Computed values

Formula & Symmetry & System & Theory & Mean distance from S to 2 Zr neighbours (for the defect's S) [Å] \\
\hline
HfZrO4 & Pc & S_O, polar orthorhombic phase, alternating Hf and Zr (001) planes, -1 charge state, 3-fold coordinated O site, C1 symmetry & PBEsol at r2SCAN's lattice & 2.392 \\